GaAl2B3N6 (space group Cm) by PBEsol => harmonic mean of the directional hole effective masses 0.798 m_0
orthorhombic O4SiTi (space group No. 69) by PBE+U => harmonic mean of the directional hole effective masses 1.528 m_0
tetragonal BaCdFP (space group No. 129) by PBE => harmonic mean of the directional hole effective masses 0.466 m_0
cubic NbO6Pb2Y (space group No. 225) by PBE (remark: doubtful) => harmonic mean of the directional hole effective masses 1.813 m_0
rhombohedral Cd7S6Se (space group No. 160), -1.5% (0001) biaxial strain, out-of-plane dimension fixed by PW91 => harmonic mean of the directional hole effective masses 0.389 m_0, E_strain 4.670 meV/atom, avg. in-plane stress (+ = tension) -1.951 GPa
monoclinic AgCrO2 (space group No. 12), -3% (100) biaxial strain, out-of-plane dimension fixed by PBEsol (remark: doubtful) => harmonic mean of the directional hole effective masses 0.947 m_0
SiGe5N8 (space group Pm) by PBE (remark: doubtful) => harmonic mean of the directional hole effective masses 8.630 m_0
Pb2LaTaO6 (space group C2/m), on the lattice of Ba2LaTaO6 by PBE => harmonic mean of the directional hole effective masses 0.885 m_0
3C-CSi (space group No. 216), uniaxially strained by +2.4% along [001], zero transverse strain by GFN1-xTB (tight binding) (remark: doubtful) => harmonic mean of the directional hole effective masses 0.780 m_0 [measured: unstrained CSi (3C, F-43m): hole mass 0.45 m_e]
rhombohedral BiSScTe2 (space group No. 160) by PBE+D3(BJ) (remark: doubtful: the gap is so narrow that the bands may be inverted) => harmonic mean of the directional hole effective masses 0.130 m_0
rhombohedral CdN2Ti (space group No. 166) by RPBE => harmonic mean of the directional hole effective masses 0.327 m_0
tetragonal BrFNa (space group No. 139), under 3 GPa by LDA => harmonic mean of the directional hole effective masses 0.893 m_0
rhombohedral O6Sb2Sn (space group No. 146) by PBE+D3(BJ) => harmonic mean of the directional hole effective masses 2.459 m_0, Hill shear modulus 17.25 GPa, Hill Young's modulus EH 46.11 GPa, elastic stiffness coefficient c11 71.80 GPa, elastic stiffness coefficient c12 56.99 GPa
tetragonal O3PbZr (space group No. 99) by MS2 => harmonic mean of the directional hole effective masses 0.558 m_0
Cu2S (space group P43212), -1% uniaxial strain along [110] by r2SCAN (remark: doubtful) => harmonic mean of the directional hole effective masses 1.011 m_0 [measured: unstrained Cu2S (α, orthorhombic): hole mass 1.8 m_e]
monoclinic CdSSeZn (space group No. 8), (010) biaxial strain, ε = +3% by SCAN => harmonic mean of the directional hole effective masses 0.344 m_0
CaYbMg4Bi4 (space group C2/m), on the lattice of SrYbMg4Bi4 by PBEsol (remark: 4f levels left out) => harmonic mean of the directional hole effective masses 0.080 m_0
orthorhombic ordered W0.75Mo0.25Se2 (space group No. 44), +1.5% axial strain in the [001] direction by rVV10 => harmonic mean of the directional hole effective masses 0.896 m_0, E_strain 2.327 meV/atom, uniaxial tensile stress (negative in compression) 2.309 GPa
trigonal Al2B3InN6 (space group No. 156) by PBE => harmonic mean of the directional hole effective masses 0.949 m_0
tetragonal GaLiO2 (space group No. 123), +0.8% axial strain in the [001] direction by PW91 => harmonic mean of the directional hole effective masses 1.169 m_0
Mg2ZnO3 (space group P-3m1) by optB88-vdW => harmonic mean of the directional hole effective masses 1.129 m_0
monoclinic HfO6SnSr2 (space group No. 12) by r2SCAN (remark: doubtful) => harmonic mean of the directional hole effective masses 1.969 m_0
monoclinic ordered In2Te2.5S0.5 (space group No. 8) by mBJ (remark: doubtful) => harmonic mean of the directional hole effective masses 0.988 m_0
orthorhombic AlB2N6Sc3 (space group No. 38) by rev-vdW-DF2 (remark: doubtful) => harmonic mean of the directional hole effective masses 0.585 m_0